Calculated properties

DFT-r2SCAN predicts that P segregant at the N-terminated Mo(110)/WC-type TaN(0001) coincidence interface (substituting for Mo 3.1 Å from the interface plane, one solute atom per 1.05 nm², matched at 15:14 surface cells, rotated by 0.4°, TaN strained by 1.4% and -0.7%) (remark: not checked against measurements; an idealized interface, with no sites tried inside the TaN) has a segregation energy from a substitutional site in bulk Mo (negative if bound) of -0.58 eV.
PBEsol on HSE06 geometries predicts that the (Zr_Si–Li_i) defect complex in low quartz (SiO2) (charge 0, spin 1/2, about C2 symmetry, nucleus: Zr with 4 O at 1.95 to 2.08 Å, part of the defect and with the most spin) (remark: hardly checked against measurements for such a metal; the orbital term is left out, and may be large; the isotropic part lacks core polarization) has an axial ⁹¹Zr hyperfine coupling b (A∥ = a + 2b) of 13.7 MHz.
DFT (LDA) gives a 5-layer stack of InSe in AbbA CaaC AbbA BccB CaaC stacking (stacking sequence read from the bottom up, capital letters denote anions) (remark: not checked against measurements) a spacing between the facing atomic planes of layers 1 and 2 (from the bottom) of 2.871 Å, a spacing between the facing atomic planes of layers 2 and 3 (from the bottom) of 2.871 Å, a spacing between the facing atomic planes of layers 3 and 4 (from the bottom) of 2.870 Å and a spacing between the facing atomic planes of layers 4 and 5 (from the bottom) of 2.869 Å.
DFT-HSE06 gives the (Ge_Ga–N_O) defect complex in monoclinic Ga2O3 (charge +1, spin 1/2, on the Ga site with 4 O at a mean 1.84 Å and the O site with 3 Ga at a mean 1.87 Å, about C1 symmetry, nucleus: Ga with 3 O at 1.83 to 1.86 Å and 1 N at 1.91 Å, 1.91 Å from the atom with the most spin) (remark: the isotropic part lacks core polarization) a principal ⁶⁹Ga hyperfine value (smallest in size) of -98.5 MHz, a principal ⁶⁹Ga hyperfine value (middle in size) of -103 MHz and a principal ⁶⁹Ga hyperfine value (largest in size) of -107 MHz.
RPBE//rev-vdW-DF2 predicts that the reaction CH3OH* → CH3* + OH* on Mo/Si-terminated tetragonal MoSi2(110) has an activation barrier from the adsorbed reactant of 1.58 eV and an energy of the transition state relative to the gas-phase reactant of 1.30 eV.
DFT-HSE06 gives ZrO2 in the tetragonal P42/nmc structure with Ho replacing 12.5% of the cations, charge-balanced by vacancies on 3.12% of the O sites (fully relaxed Zr28Ho4O62 supercell, one special quasi-random structure) (remark: not checked against measurements) a shortest edge of the pseudocubic cell of 5.125 Å, a middle edge of the pseudocubic cell of 5.127 Å and a longest edge of the pseudocubic cell of 5.155 Å.
DFT-r2SCAN gives the (Ga_As–Mg_Ga) defect complex in zinc-blende GaAs (net charge -1 e) a Bader charge of Ga (mean over 3 atoms 5.2 Å from the defect's centre) of 0.66 e.
HSE06 on r2SCAN geometries gives an O atom (bonded to 1 Ga and 3 Zn at 1.86 to 2.20 Å) in non-crystalline Ga-Zn oxide of metal composition Ga:Zn = 1:5 (quenched sample no. 5, free of defects) (remark: such values missed their lab check; a learned potential made the glass) a quadrupole coupling C_Q of ¹⁷O of -2.68 MHz.
ωB97X-D3(BJ) predicts that the WH4(O)···AlH2F product complex formed by gas-phase ligand exchange between WH3(O)F and AlH3 (in the singlet electronic state) has a W-F distance (bond that the reaction breaks) of 3.72 Å, a W-F Mayer bond order (bond that the reaction breaks) of 0.00, a Al-H distance (bond that the reaction breaks) of 3.33 Å, a Al-H Mayer bond order (bond that the reaction breaks) of 0.00, a W-H distance (bond that the reaction forms) of 1.70 Å and a W-H Mayer bond order (bond that the reaction forms) of 0.96.
PBEsol on r2SCAN+rVV10 geometries predicts that a shorted capacitor of polar (Pca21) Hf0.5Zr0.5O2 (001) between Ti-ended TiN(111) electrodes (8 cation planes thick, ordered alloy, rock-salt TiN strained to fit the film, abrupt single-domain model, polarization counted from cubic fluorite, with 1/2 O removed and 1/2 N added for each outermost cation at its top interface, polarized toward the top interface) (remark: the same calculation in HSE06 missed its lab check; the film became distorted at an interface) has an electron barrier (interface that the polarization points away from) of 0.84 eV, an electron barrier (interface that the polarization points toward) of 0.42 eV, a hole barrier (interface that the polarization points away from) of 3.18 eV and a hole barrier (interface that the polarization points toward) of 3.60 eV.
LAK with a full core hole on r2SCAN geometries gives an O atom (of a hydroxyl; neighbours Zn at 2.03 Å (which has 4 O), Ga at 2.09 Å (5 O), Zn at 2.09 Å (4 O); H at 0.973 Å; 0.97 Å from the defect) at interstitial H (charge +1; as a hydroxyl; nearest metals Ga at 2.3 Å, Zn at 2.5 Å, Zn at 2.5 Å, Ga at 2.9 Å and Ga at 3.1 Å) in non-crystalline Ga-Zn oxide of metal composition Ga:Zn = 2:1 (broadening = 1 eV, energy calibrated to expt. ZnO peak) (remark: not checked against measurements; a learned potential made the glass) a peak cross-section of the O K-edge absorption (1st of 3 peaks) of 1.68 Mb, a peak cross-section of the O K-edge absorption (2nd of 3 peaks) of 0.98 Mb and a peak cross-section of the O K-edge absorption (3rd of 3 peaks) of 0.52 Mb.
DFT-r2SCAN predicts that the (Se_Si–O_i) defect complex in diamond cubic Si (space group Fd-3m, cubic) (ground-state structure at each charge state q) has a relaxation volume (charge 0) of 15.0 Å³, a slope of the formation energy with tensile biaxial strain in the (001) plane (charge 0, minimum over orientations) of -134 meV/%, a slope of the formation energy with tensile biaxial strain in the (001) plane (charge 0, maximum over orientations) of -75 meV/%, a slope of the formation energy with tensile strain under uniaxial stress along [110] (charge 0, minimum over orientations) of -101 meV/% and a slope of the formation energy with tensile strain under uniaxial stress along [110] (charge 0, maximum over orientations) of -19 meV/%.
r2SCAN+rVV10 predicts that tetragonal ZrO2:Ba,W (P42/nmc, 3.12% Ba and 3.12% W relative to all cations) (fully relaxed Zr30BaWO64 supercell, one special quasi-random structure) has a volume per cation site of 34.33 Å³.
r2SCAN+rVV10 predicts that a free-standing (010)-oriented film of polar orthorhombic HfO2 (Pmn21, 6 cation layers thick) (Miller indices referred to a 3.4 × 5.1 × 3.8 Å cell, 1 H2O adsorbed per 26 Å² surface cell on each side) (remark: not checked against measurements) has a spacing between cation layers 1 and 2 (counted from the surface, mean of both faces) of 2.457 Å, a spacing between cation layers 2 and 3 (counted from the surface, mean of both faces) of 2.693 Å and a spacing between cation layers 3 and 4 (counted from the surface, mean of both faces) of 2.437 Å.
rev-vdW-DF2 predicts that the reaction Rh(hfac)(CO)2(g) + 5/4 HCHO(g) → Rh(s) + 2 CF3CHO(g) + 1/2 C2H2(g) + 13/4 CO(g) + 1/4 H2(g) (hfac: hexafluoroacetylacetonate) (remark: this method missed its lab check, putting depositions too far uphill) has an electronic reaction energy of 3.78 eV, a reaction free energy with each gas at 1 bar (200 °C) of 0.54 eV, a reaction free energy with each gas at 1 bar (300 °C) of -0.07 eV and a reaction free energy with each gas at 1 bar (400 °C) of -0.67 eV.
LAK on r2SCAN geometries gives an O atom (bonded to 2 In and 1 Ga; to 2 In, 1 Ga and 1 Zn without the defect; 3.07 Å from the defect) at an O vacancy (charge +2; the missing O was bonded to 2 Ga and 1 Zn; nearest metals Zn at 2.0 Å, Ga at 2.4 Å, Ga at 3.0 Å, Zn at 3.5 Å and In at 3.6 Å) in amorphous InGaZnO_x (In/Ga/Zn molar ratio 1/4/1) (remark: such values missed their lab check; a learned potential made the glass) a quadrupole coupling C_Q of ¹⁷O of 3.78 MHz.
r2SCAN on r2SCAN+rVV10 geometries predicts that the adsorbed product of the step O-Ti(OtBu)3* + H2O → O-Ti(OH)(OtBu)2* + tBuOH (earlier: Ti(OtBu)4 binds at O-H and loses OtBu as tBuOH) on (001)-oriented anatase TiO2 after surface hydroxylation (4.7 × 10¹⁴ terminal OH groups/cm²) (adsorbed at an areal density of 0.78/nm²) (remark: the real surface's full reconstruction is left out; the product may have lower forms) has a shift of the vacuum level by the adsorbate (relative to the adsorbate-free surface) of -0.87 eV.
DFT-r2SCAN predicts that a-In-Ga-Zn-O (In:Ga:Zn = 3:1:2) containing an F_i defect (average over sites) (remark: a learned potential made the glass; not checked against measurements; a lower hop is often missed; one hop doesn't show how mobile it is) has a lowest single-hop barrier (charge -1, F moves to another place) of 1.03 eV.
PBE0-D3(BJ)//ωB97X-D3(BJ) predicts that the reactant complex of the gas-phase abstraction Pt(acac)2 + O → Pt(CH3C(O)CHC(CH2)O)(acac) + OH (triplet; acac: acetylacetonate) (remark: not checked against measurements) has an enthalpy at 298 K relative to the separated reactants of -27.2 kJ/mol.
HSE06 + one-dimensional multiphonon theory predicts that Sn_Hf in hafnon (HfSiO4) (μ_tot(q = 0) = 0 μB, μ_tot(q = -1) = 1 μB) (remark: one charge is never the lowest (negative U); such values missed their lab check badly, and real capture can be far faster) has a direct multiphonon capture cross-section at 300 K (electron capture at charge 0) of 4.1e-16 cm², a direct multiphonon capture cross-section at 150 K (electron capture at charge 0) of 4.5e-16 cm², a direct multiphonon capture cross-section at 450 K (electron capture at charge 0) of 4.4e-16 cm², a direct multiphonon capture coefficient at 300 K (electron capture at charge 0) of 1.9e-09 cm³/s and an activation energy of the capture cross-section near 300 K (electron capture at charge 0) of 0.00 eV.
DFT-r2SCAN gives a Ga vacancy near the Si3N4 interface on both polar faces of Al0.25Ga0.75N (depth 3.2 Å in Al0.25Ga0.75N from interface 1 between metal-polar (0001) Al0.25Ga0.75N and Si3N4) (remark: one site in one model; one charge is only metastable; a broken-symmetry spin state; the same calculation in HSE06 missed its lab check) a transition level above valence band of Al0.25Ga0.75N (+1/0) of -0.17 eV.
HSE06-D3(BJ)//r2SCAN+rVV10 gives the etch step (*C)2SiF2 + HF(g) → (*C)SiF3 + *CH (HF breaking the Si-C back bond; once the site has reacted with 1 HF) on 4H-SiC(0001), with one H on each top Si atom (0.98 nm² cell) (remark: on the hexagonally stacked one of this polytype's two terraces; other bonds change too) a calculated gap of the thin slab with its surface states (with the products adsorbed) of 3.42 eV.
RPBE gives Ti substituting for Sc at the Σ3 (112)[1-10] symmetric tilt grain boundary in L12 Al3Sc (0.61 solute atoms per nm²) (remark: not checked against measurements) a segregation energy from the same sort of site in bulk Al3Sc (negative if bound) (most stable site) of -0.41 eV.
DFT-HSE06 gives P_Al in wurtzite AlN (μ_tot(q = -3) = 1 μB, μ_tot(q = -4) = 0 μB) (remark: one charge is never the lowest (negative U); an unsure charge correction) a mass-weighted displacement ΔQ between the charge states (-3/-4) of 1.54 amu^½ Å and a largest displacement of an atom between the charge states (-3/-4) of 0.23 Å.
HSE06-D3(BJ)//r2SCAN+rVV10 predicts that the etch step *AlCl + HCl(g) → *AlCl-Cl + H (on 1 O) (HCl splitting its H-Cl bond; once the site has reacted with 1 HCl) on α-Al2O3 (1-102) surface without adsorbates (simulation box with 1.22 nm² in-plane area) has a calculated gap of the thin slab with its surface states (before the step) of 5.71 eV, a highest occupied level of the slab (before the step, relative to vacuum) of -7.78 eV and a lowest unoccupied level of the slab (before the step, relative to vacuum) of -2.07 eV.
B3LYP-D4/C-PCM predicts that the third transition state in the aqueous cleavage of the Ge-Si bond of Ge(SiH3)(OH)2-SiH3 (a cluster model of SiGe) by OH⁻ (4 further explicit waters, etchant at 1 mol/L, associative path; at this point: H transfer) has a Ge-Si distance (bond to the leaving group) of 4.111 Å and a magnitude of the imaginary frequency of 1116 cm-1.
PBEsol on r2SCAN+rVV10 geometries gives a wurtzite-phase Al0.67Sc0.33N(0001) layer between two molybdenum (110) contacts held at the same potential (8 cation planes thick, ordered alloy with zigzag chains of the rarer cation, bcc Mo strained to fit the film, abrupt single-domain model, with Sc in place of all the outermost cations at its top interface, polarized away from the top interface) (remark: the same calculation in HSE06 missed its lab check; carriers spilled into the film in r2SCAN+rVV10, so barriers and fields reflect a pinned band edge, not the interface) an electron barrier (interface that the polarization points away from) of -0.45 eV, an electron barrier (interface that the polarization points toward) of 1.35 eV, a hole barrier (interface that the polarization points away from) of 3.44 eV and a hole barrier (interface that the polarization points toward) of 1.64 eV.
DD-PBE0 on HSE06 geometries gives the (Fe_Ga–S_N) defect complex in wurtzite GaN (charge 0, spin 2, about Cs symmetry, nucleus: Ga with 4 N at 1.91 to 1.97 Å, 3.15 Å from the atom with the most spin, mean of 2 alike) a quadrupole coupling eQVzz/h of ⁶⁹Ga of -9.90 MHz and a net spin on the atom (in its Voronoi cell) of 0.009 electrons.
DFT-r2SCAN predicts that the (P_Si–Va_Zr) defect complex in zircon-type ZrSiO4 (net charge -3 e) (remark: such values missed their lab check) has an initial-state O 1s binding-energy shift from the perfect crystal (mean over 2 atoms 1.4 Å from the defect's centre) of -0.84 eV, an initial-state O 1s binding-energy shift from the perfect crystal (mean over 2 atoms 2.5 Å from the defect's centre) of -2.04 eV, an initial-state O 1s binding-energy shift from the perfect crystal (mean over 2 atoms 2.8 Å from the defect's centre) of -0.07 eV, an initial-state O 1s binding-energy shift from the perfect crystal (mean over 2 atoms 2.9 Å from the defect's centre) of -1.90 eV, an initial-state O 1s binding-energy shift from the perfect crystal (mean over 2 atoms 3.9 Å from the defect's centre) of -1.78 eV and an initial-state Si 2p binding-energy shift from the perfect crystal (one atom 4.5 Å from the defect's centre) of -1.29 eV.
r2SCAN+rVV10 gives the etch step O2(g) → 2 O (each on 2 Ru) (O2 breaking its O-O bond) on Ru (10-10) surface, no adsorbates (periodic surface cell, 0.92 nm² in area) (remark: not checked against measurements; no saddle was found; r2SCAN+rVV10's magnetism here may be an artefact) an activation barrier (from the start of the path) of 0.00 eV.
PBEsol on HSE06 geometries predicts that a Si vacancy (charge 0; 1.7 Å into the Si0.75Ge0.25 from the Si0.75Ge0.25/SiO2 interface at the channel's upper face; nearest its centre are O at 1.2 Å, Si at 2.1 Å and Ge at 2.2 Å) in a stack of HfO2/SiO2 on Si0.75Ge0.25(001) strained to Si (remark: atoms' shifts narrowly missed their lab check; one small model of the interface; the alloy is an ordered stand-in; atoms move off their sites) has an initial-state O 1s binding-energy shift caused by the defect (one atom 1.2 Å from the defect's centre) of 0.19 eV, an initial-state Si 2p binding-energy shift caused by the defect (one atom 2.1 Å from the defect's centre) of 0.63 eV, an initial-state Ge 2p binding-energy shift caused by the defect (one atom 2.2 Å from the defect's centre) of 0.12 eV, an initial-state Si 2p binding-energy shift caused by the defect (one atom 2.2 Å from the defect's centre) of 0.34 eV, an initial-state Si 2p binding-energy shift caused by the defect (one atom 2.3 Å from the defect's centre) of 0.49 eV and an initial-state O 1s binding-energy shift caused by the defect (mean over 2 atoms 3.3 Å from the defect's centre) of -0.04 eV.
RPBE//rev-vdW-DF2 gives Co(CO)3(NO)_ad → Co(CO)3_ad + NO_ad on Cl-precovered CoSi2(111) (Si-term., 8.1 Cl_ad/nm²) (slab area 1.12 × 10⁻¹⁴ cm² per cell) (remark: the surface itself rearranges; the clean surface's value is doubtful; only an estimate, as no saddle converged) an energy of the transition state less that on the clean surface, both relative to the gas of 1.97 eV.